Calculations on an O atom (bonded to 1 In and 3 Zn; 3.89 Å from the defect) at an O vacancy holding one H (charge +1; as H on metal; the missing O was bonded to 1 In, 1 Ga and 1 Zn; nearest metals Ga at 2.0 Å, In at 2.1 Å, Zn at 2.7 Å, In at 3.1 Å and Ga at 3.4 Å) in a-InGaZnO4 (cooling rate 270 K/ps) with r2SCAN (remark: such values missed their lab check; a learned potential made the glass) yield a quadrupole coupling C_Q of ¹⁷O of -1.93 MHz and a field-gradient asymmetry η of 0.22.
Calculations on Ni3Si (#221) (0.2 at.% excess Si) with r2SCAN + transition-state theory with r2SCAN vibrations (remark: this method missed its lab check on diffusion in compounds; uses lower magnetic states in which it wasn't relaxed) yield a Arrhenius activation energy at 300 °C of the net-transport (not tracer) diffusivity of whole formula units of 2.25 eV, a log10 of the net-transport (not tracer) diffusivity of whole formula units in cm²/s at 100 °C of -33.3, a log10 of the net-transport (not tracer) diffusivity of whole formula units in cm²/s at 300 °C of -22.6, a log10 of the net-transport (not tracer) diffusivity of whole formula units in cm²/s at 400 °C of -19.7, a prefactor of the net-transport (not tracer) diffusivity of whole formula units of 0.002 cm²/s and an activation volume of the net-transport (not tracer) diffusivity of whole formula units of 0.84 atomic volumes.
With PBEsol, we obtain for zirconium atoms randomly occupying aluminum lattice sites in ZrAl3 (#139) (D023 structure, 2.9 per 100 lattice sites, or 4% of the Al sites) a shortest distance from Zr to the nearest Zr of 2.90 Å, a shortest distance from Zr to the nearest Al of 2.74 Å and a shortest distance from Al to the nearest Al of 2.73 Å.
Calculations on the gas-phase reaction Hf(NHtBu)(OMe)3 → Hf(NH2)(OMe)3 + Me2C=CH2 with CCSD(T)//PBE0-D3(BJ) (remark: not checked against measurements) yield a reaction enthalpy at 298 K of 70.7 kJ/mol.
With r2SCAN, we obtain for the Ga–Na complex (Ga(Zn)–Na(Zn)) in wurtzite ZnO (#186) (charge 0) a Bader charge of O (one atom 1.2 Å from the defect's centre) of -1.30 e, a Bader charge of O (mean over 2 atoms 2.5 Å from the defect's centre) of -1.29 e, a Bader charge of O (mean over 2 atoms 2.7 Å from the defect's centre) of -1.29 e, a Bader charge of Zn (one atom 2.8 Å from the defect's centre) of 1.27 e, a Bader charge of O (one atom 3.4 Å from the defect's centre) of -1.29 e and a Bader charge of O (mean over 2 atoms 3.6 Å from the defect's centre) of -1.28 e.
Calculations on a Ge-on-N substitution in beta-Si3N4 (#176) (charge 0, spin 1/2, on the N site with 3 Si at a mean 1.73 Å, about C3h symmetry, nucleus: Ge with 3 Si at 2.14 Å, part of the defect and with the most spin) with DD-PBE0 on HSE06 geometries (remark: this charge is never the stable one) yield a quadrupole coupling eQVzz/h of ⁷³Ge of -109 MHz and a net spin on the atom (in its Voronoi cell) of 0.538 electrons.
With transition-state theory on PBE0-D3(BJ), we obtain for the gas-phase reaction Ru(EtCp)Et(CO)2 + NH3 → RuEt(NH2)(CO)2 + EtCpH (remark: not checked against measurements; the saddle lies below the separated products; the barrier from the reactants' complex may be much higher) a log10 of the rate per molecule in s⁻¹ under 100 Pa of the co-reactant (200 °C) of -13.3, a log10 of the rate per molecule in s⁻¹ under 100 Pa of the co-reactant (300 °C) of -10.7 and a log10 of the rate per molecule in s⁻¹ under 100 Pa of the co-reactant (400 °C) of -8.8.
With HSE06 (partly with r2SCAN force constants) + T-matrix, we obtain for Bi on a lattice site in diamond-cubic Ge (charge +1) (remark: not checked against measurements) a resonant phonon-scattering frequency of 1.7 THz.
With rev-vdW-DF2, we obtain for ligand dissociation over Al-terminated Al3Ti(110) (*Ti(CH3CH(CH3)O) → *Ti + *CH3CH(CH3)O) (remark: this method missed its lab check; the program warned about an electronic state) an activation barrier from the adsorbed reactant of 0.97 eV.
With ωB97M-V//ωB97X-D3(BJ), we obtain for the gas-phase dissociation RhMe(CO)2⁺ → RhMe(CO)⁺ + CO (remark: not checked against measurements) a dissociation energy at 0 K of 1.36 eV.
Calculations on Au migration by the interstitial mechanism in HfN (Fm-3m) with RPBE on r2SCAN geometries (remark: not checked against measurements) yield a migration barrier (in all three dimensions) of 2.67 eV, a solution energy at the highest saddle (against bulk Au) of 12.49 eV, an energy of the true interstitial above the lowest form, where it takes a host atom's site of 2.60 eV and a migration barrier as a true interstitial, never resting on a host atom's site of 0.07 eV.
With r2SCAN, we obtain for Mn at a Σ = 13 (510)[001] symmetric tilt GB in face-centred cubic Cu (most stable site, one solute atom per 0.98 nm²) a shortest Mn-Cu distance from the solute of 2.64 Å, a Bader charge of the Mn solute of 0.83 e, a Hirshfeld magnetic moment of the Mn solute of 4.23 μB and a Voronoi volume of the Mn solute of 15.1 Å³.
Calculations on a substrate-free layer, 0.67 nm thick, parallel to the (110) plane of Rh (#225) (5 atomic layers, with 9.8 N atoms/nm² adsorbed in an ordered layer on the top face, 300 K, current along [1-10], by projection on atomic spheres) with r2SCAN (remark: magnetic here, unlike the bulk, perhaps spuriously; functionals differ widely on its moments) yield a share of the ballistic conductance (on the adsorbed N) of 1.8 %, a share of the ballistic conductance (layer 1 from the top) of 15.1 %, a share of the ballistic conductance (layer 2 from the top) of 15.8 %, a share of the ballistic conductance (layer 3 from the top) of 23.3 %, a share of the ballistic conductance (layer 4 from the top) of 22.1 % and a share of the ballistic conductance (layer 5 from the top) of 22.0 %.
With r2SCAN+rVV10//rev-vdW-DF2, we obtain for the reaction AlH(CH3)F* → AlH(CH3)* + F* on Al-terminated γ-TiAl(110) (remark: the same calculation in rev-vdW-DF2 missed its lab check; the slab's lower magnetic state isn't used) an activation barrier from the adsorbed reactant of 0.56 eV and an energy of the transition state relative to the gas-phase reactant of -1.57 eV.
Calculations on the recoil ejection of N from the surface of pristine AlN(10-10) (kick along the outward normal to the N atom, which has 3 N-Al bonds to the surface and is outermost, 0.93 nm² cell at 0 K) with r2SCAN+rVV10 on r2SCAN geometries (remark: not checked against measurements) yield a frozen-atom removal energy (to take neutral N far away with every atom frozen) of 9.05 eV.
Calculations on a Pca2_1 ZrO2 (001) slab in vacuum (8 cation layers) (polar axis c, with 2 H2O taken up on each face per 27 Å² cell, faces named by its polarization as cut) with PBEsol on r2SCAN+rVV10 geometries (remark: not checked against measurements; the film left that phase as it relaxed, and what it became depends on the search) yield an excess energy per surface area (mean of both faces, relative to the crystal and free H2O at 0 K) of -0.248 J/m² and an energy relative to the bulk monoclinic (P21/c) phase and free H2O at 0 K of 0.7 meV per cation.